Computed values

| formula | space group | system | functional | remark | net spin on all the As atoms [electrons] | net spin on all the Be atoms [electrons] | net spin on all the Ga atoms [electrons] | net spin on all the O atoms [electrons] |
|---|---|---|---|---|---|---|---|---|
| zincblende gallium arsenide | F-43m | pair made of a substitutional Be impurity at the Ga site and a substitutional O impurity at the As site, charge -1, spin 1/2, about Cs symmetry | r²SCAN on HSE06 geometries | this charge is never the stable one | 0.32 | 0.01 | 0.59 | 0.08 |